First-principles data

When Sc2HfZr3Al6 [Imm2] (Imm2-type order, 67% pairs of dissimilar atoms) is calculated with HSE06 (remark: doubtful: it includes the strain energy of another functional's geometry), the energy relative to the Imm2 order with 33% unlike pairs is -8.092 meV/atom.